DFT results

Compound	Symmetry	Theory	Remark	ΔE_mix vs. P6̄2m Ta₂NbN₃ and P6̄2m V₂NbN₃ [meV/atom]
TaVNbN₃	#143	PBE	doubtful: it includes the strain energy of another functional's geometry	12.62